Computed values

[LDA] Cu7Ag2 (I4/mmm, #139): bulk modulus B = 173 GPa
[PBEsol] Al7C3N3 (P6_3mc, #186): bulk modulus B = 174 GPa
[r²SCAN+rVV10] Hg3BeTe4 (P-43m): bulk modulus B = 47 GPa
[r2SCAN] Fe4Co5 (I4/mmm, #139): bulk modulus B = 196 GPa